First-principles data

At the PBE0@PBE level, a (0 1 0)-oriented surface of PbZnS2 [Cm] (3.8 Å film) (remark: doubtful: the cells may differ in a second way, such as a distortion that only some of them made, so their differences needn't come from the stated change) shows a calculated minimum direct band gap of 4.241 eV. According to SCAN, C15 YIr2 [Fd-3m] has a DOS near E_F (about ±0.4 eV) of 0.771 states/eV per atom. At the WC level, a (100)-oriented film of In2AlN3 (about 10 Å thick (on the ordered crystal's own axes)) shows a valence band maximum below the vacuum level of 5.22 eV. At the PBE+D3(BJ) level, an ultrathin sheet of ZrSnSSe3 [Cm] (1 layer) shows a DOS near E_F (about ±0.2 eV) of 0.180 states/eV per atom. At the DFT-PBEsol level, Li2PdO2 [Immm] shows an enthalpy of formation of -1.43 eV atom⁻¹. At the HSE06@PBE level, a sheet of InGaSe2 [P-3m1] (1 layer) shows a calculated minimum direct band gap of 2.429 eV. At the SCAN level, Mn substituting for Si in Ge7Si [P3m1] (1 in 4) (remark: doubtful: it includes the strain energy of another functional's geometry) shows a ΔE_sub of 1.07 eV. In the lab, bulk CdSe (sphalerite, F-43m) shows a band gap of 1.7 eV (300 K, direct). According to HSE06@PBE, a (1 1 0)-oriented surface of zinc-blende cadmium(II) selenide [F-43m] (6.5 Å film) has a calculated minimum direct band gap of 2.274 eV. According to HSE06@PBE, matlockite-type BaFCl [P4/nmm] has a calculated band gap E_g of 6.86 eV. At the PBE0@PBE level, a (0 0 1)-oriented surface of La2CdSnO6 [P21/c] (6.0 Å film) shows a conduction band minimum below the vacuum level of 2.70 eV. According to optB88-vdW, a (0 0 1)-oriented surface of MnP-type nickel monosilicide [Pnma] (11.0 Å film) (remark: doubtful: it includes the strain energy of another functional's geometry) has a specific surface energy of 2.00 J m-2. At the DFT-PBE level, a (1 1 0)-oriented surface of Ti3Mo4 [C2/m] (4.2 Å film) shows a specific surface energy of 2.51 J m-2. At the optB88-vdW level, the v(Zr)⁰ defect in ZrSiO [P4/nmm] (24-atom cell, from the pure elements) (remark: doubtful: it includes the strain energy of another functional's geometry) shows an energy of formation of 3.09 eV. According to DFT (LDA), a sheet of graphite (C) [P63/mmc] (2 layers) has a cleavage energy E_cl of 0.15 J m-2. At the PBEsol+D3 level, Ga4Al2As5P [P1] shows a directionally averaged hole effective mass (harmonic mean) of 0.193 m_e and a mixing energy relative to Ga2AlP3 and Ga2AlAs3 in the Cc structure of 3.309 meV/atom. According to PET-OMat-S (machine-learned potential), a (11-20)-oriented surface of Pb3C2Ge [P3m1] (4.0 Å film) has a specific surface energy of 0.51 J m-2.